Simulation summary

We ran HSE06 on the (101) surface plane of Gd5Y3O12 (space group I212121, No. 24) (top layer GdO2, then O, from the bulk band edges) and found that its ionization energy is 5.83 eV.